{"compound": "defect chalcopyrite zinc aluminum selenide", "method": "r2SCAN", "ΔHf [eV atom⁻¹]": -1.0}
{"compound": "La6TeO12", "space_group": "R-3", "method": "r2SCAN", "ΔHf [eV atom⁻¹]": -3.3}
{"compound": "BiSc3Te2", "space_group": "R-3m", "method": "r2SCAN", "ΔHf [eV atom⁻¹]": -1.2}
{"compound": "Nd2Ge2O7", "space_group": "Fd-3m", "method": "r2SCAN", "ΔHf [eV atom⁻¹]": -2.7}
{"compound": "LiNb2O5", "space_group": "Cmcm", "method": "r2SCAN", "ΔHf [eV atom⁻¹]": -2.8}
{"compound": "HfZr2N4", "space_group": "Cmc21", "method": "r2SCAN", "ΔHf [eV atom⁻¹]": -1.8}
{"compound": "NaGaO2 (sodium gallate)", "space_group": "R-3m", "method": "r2SCAN", "ΔHf [eV atom⁻¹]": -2.0}
{"compound": "La3Si", "space_group": "Pnma", "method": "PBEsol", "ΔHf [eV atom⁻¹]": -0.4}
{"compound": "Zr2TaC2", "space_group": "P3m1", "method": "r2SCAN", "ΔHf [eV atom⁻¹]": -0.7}
{"compound": "Ba3La3Cu6O14", "space_group": "Fmm2", "method": "r2SCAN+rVV10", "ΔHf [eV atom⁻¹]": -2.2}
{"compound": "rock-salt TiN", "space_group": "Fm-3m", "method": "MS2", "ΔHf [eV atom⁻¹]": -1.8, "measured": "formation enthalpy = -334 kJ/mol"}
{"compound": "Ti7Nb8C16Bi", "space_group": "P-1", "method": "PBEsol", "ΔHf [eV atom⁻¹]": -0.5}